Calculated properties

As1 Ga1 La1 in No. 119, (100) biaxial strain, ε = -1% by PET-OMat-S (machine-learned potential) → strain energy per atom 1.564 meV per atom, mean in-plane stress (negative in compression) -0.993 GPa
O9 Te1 W2 in No. 65, [001]–[010] shear strain: +1.5% by PBE → strain energy per atom 0.644 meV per atom, shear stress τ 0.906 GPa
S1 Se1 Sn4 Te2 in No. 10, (001) biaxial strain, ε = +1.5% by rev-vdW-DF2 → strain energy per atom 2.403 meV per atom, mean in-plane stress (negative in compression) 0.881 GPa
rutile titanium dioxide in No. 136, (001) biaxial strain, ε = -1% by LDA → strain energy per atom 2.504 meV per atom, mean in-plane stress (negative in compression) -4.026 GPa
Al1 N6 Sc5 in No. 12, [100] axis strained uniaxially by +1% by PBE → strain energy per atom 1.263 meV per atom, longitudinal stress in uniaxial tension (+) or compression (−) 3.872 GPa
HfTiO4 in Pc, +1% uniaxial strain along [100] by optB88-vdW (remark: doubtful: it includes the strain energy of another functional's geometry) → strain energy per atom 1.299 meV per atom
chalcopyrite cadmium silicon arsenide in No. 122, (001) biaxial strain, ε = +4.5% by PBE+D3(BJ) → strain energy per atom 21.14 meV per atom, mean in-plane stress (negative in compression) 2.949 GPa
S1 Se1 Te1 Zn3 in No. 156, (11-20) biaxial strain, ε = -3% by Stillinger-Weber (force field) → strain energy per atom 19.49 meV per atom, mean in-plane stress (negative in compression) -4.350 GPa
In2SeS in P-3m1, -4.5% biaxial strain in the (0001) plane by PET-OMAD-S+D3(BJ) (machine-learned potential) → strain energy per atom 32.07 meV per atom, mean in-plane stress (negative in compression) -4.677 GPa
Lu2CdS4 thiospinel, (001) biaxial strain, ε = +1.6% by MACE-MPA-0 (machine-learned potential) → strain energy per atom 2.857 meV per atom, mean in-plane stress (negative in compression) 1.165 GPa
moissanite-6H (silicon carbide), +1.5% (0001) biaxial strain, out-of-plane dimension fixed by SevenNet-l3i5 (machine-learned potential) → strain energy per atom 7.611 meV per atom, mean in-plane stress (negative in compression) 7.541 GPa
GdB12 in Fm-3m, +1% uniaxial strain along [110] by MACE-MPA-0 (machine-learned potential) → strain energy per atom 0.905 meV per atom, longitudinal stress in uniaxial tension (+) or compression (−) 3.556 GPa
SnGe5N8 in Pm, -2.4% biaxial strain in the (001) plane by PET-MAD-S 1.6 (machine-learned potential) → strain energy per atom 13.66 meV per atom, mean in-plane stress (negative in compression) -7.256 GPa
Au3InSb in P2/m, +3% uniaxial strain along [001] by PBEsol (remark: doubtful) → strain energy per atom 2.439 meV per atom
quartz (silica) in No. 154, +2.4% (0001) biaxial strain, out-of-plane dimension fixed by non-SCC DFTB (tight binding) → strain energy per atom 3.235 meV per atom, mean in-plane stress (negative in compression) 1.668 GPa
Al1 C1 In1 O1 in No. 156, +2.4% (0001) biaxial strain, out-of-plane dimension fixed by PET-OMAD-S (machine-learned potential) → strain energy per atom 13.95 meV per atom, mean in-plane stress (negative in compression) 6.422 GPa